First-principles data

[PET-OMAD-S (machine-learned potential)] Pb2Si3Ge5 (space group Imm2, no. 44): V/N = 24.8 Å3/atom
[r2SCAN+D4] Na5Cl4Br (space group C2/m, no. 12), (110) facet, film thickness 15.1 Å: ionization potential (IP) = 6.61 eV
[mTASK] RuCoNi2 (space group R-3m, no. 166), (11-20) facet, film thickness 7.6 Å (remark: doubtful): E_vac − EF = 3.53 eV
[DFT (LDA)] GeS2 (space group P42/nmc), In substituting for Ge, 1 in 18 (remark: doubtful: the moment doesn't fit the electron count, so bands are partly filled on this k-mesh): total spin magnetic moment of the cell = 0.743 μB, largest local magnetic moment (spin contribution) = 0.054 μB
[DFT (r2SCAN)] MoAl5 (space group P6322, no. 182), tungsten dopant on a molybdenum site, 1 of 6 replaced: substitutional energy = 0.52 eV
[DFT (r2SCAN)] CsK2CdF5 (space group Immm): cell length a = 4.367 angstrom, cell length b = 6.417 angstrom, lattice parameter c = 12.49 angstrom
[DFT (PBEsol)] MnFe3Co3Pt (space group P4mm), Ag substituting for Mn, 1 in 4 (remark: not the ground state): cell length a = 3.606 angstrom, lattice parameter c = 7.242 angstrom, mean distance between the dopant and its 12 nearest neighbours = 2.647 angstrom, atomic volume change ΔΩ/Ω0 = 1.501 %
[r2SCAN+rVV10] MgYPd (space group P-62m, no. 189), cadmium dopant on a magnesium site, 1 of 9 replaced: average DOS within approximately ±0.4 eV of the Fermi level = 0.706 states/eV per atom
[DFT (LDA)] Ni3Cu2Ga (space group Cmmm, no. 65), (100) facet, film thickness 7.3 Å: E_vac − EF = 4.97 eV
[BEEF-vdW] Ca2Mg10Al3Ga (space group C2, no. 5) (remark: doubtful: it includes the strain energy of another functional's geometry): E_form = -0.07 eV/atom
[hybrid DFT (HSE06)] Zn4SSe3 (space group P-43m, no. 215), neutral missing zinc atom, 32-atom simulation cell (remark: doubtful): total spin magnetic moment of the cell = 0.250 μB, largest local magnetic moment (spin contribution) = 0.038 μB
[DFT (PBEsol)] NaInSi2O6 pyroxene, boron dopant on a silicon site, 1 of 8 replaced: total spin magnetic moment of the cell = 1 μB, largest local magnetic moment (spin contribution) = 0.424 μB
[hybrid DFT (HSE06)] Ba3SiO5 (space group I4/mcm, no. 140), strontium dopant on a barium site (8-fold site), 1 of 12 replaced (remark: doubtful: it includes the strain energy of another functional's geometry): substitutional energy = -0.12 eV
[r2SCAN+SOC] Y2BiO2 (space group I4/mmm, no. 139), zirconium dopant on a bismuth site, 1 of 5 replaced (remark: doubtful: it includes the strain energy of another functional's geometry): substitutional energy = 2.64 eV
[r2SCAN+SOC] Ti2Ga (space group Cmcm, no. 63): calculated energy band gap = 0.00 eV
[DFT (PBEsol)] Hg2SiGeO6 (space group R-3, no. 148): E_form = -1.33 eV/atom